Calculated properties

A Sc substitutional on Zr (Sc(Zr)) in AgF11FeZr2 (No. 12) (on 1 of 4 sublattice sites) was studied in MN15 (remark: doubtful), where its computed largest energy gap near the Fermi level equals 2.294 eV. CScSnZr (No. 186) was studied in PBEsol, where its bulk modulus B equals 119 GPa. the (110) Mo3Nb5 surface (No. 123) (6.8 Å slab) was studied in r2SCAN, where its surface energy per unit area equals 2.65 J/m². A neutral Ge interstitial in Sn6GeO8 (P63mc) (30-atom cell, from the pure elements) was studied in MACE-MPA-0 (machine-learned potential), where its formation enthalpy equals 1.13 eV. Within LDA, AgO3PSZn (No. 1) (remark: doubtful: it includes the strain energy of another functional's geometry) is found to have a formation energy of -1.48 eV per atom. The (010) surface of Ba2HfOS3 (Immm) (7.5 Å film) was studied in HSEsol, where its computed bandgap equals 1.97 eV. Mo2ReSSe5 (No. 8) was studied in HISS, where its density of states N(E) averaged over approximately EF ± 0.2 eV equals 0.381 states/eV per atom. The (001) surface of Nb2Ni7 (C2/m) (5.9 Å film) was studied in rMS-RPBEl (remark: doubtful), where its density of states N(E) averaged over approximately EF ± 0.2 eV equals 1.056 states/eV per atom.